Simulation summary

With HSE12s, we obtain for a La₅AgZn₄(110) slab (space group P4/mmm) (5.3 Å film) (remark: doubtful: the cells may differ in a second way, such as a distortion that only some of them made, so their differences needn't come from the stated change) an electronic density of states near the Fermi level (within about 0.2 eV) of 1.226 states/eV per atom.

Calculations on C substituting for B (C_B) in AlB2-type ytterbium diboride (1 in 36) with MACE-MPA-0 (machine-learned potential) (remark: doubtful: it relaxed to a cell whose proportions differ from the given one's by over 8%) yield a substitution energy of -0.06 eV.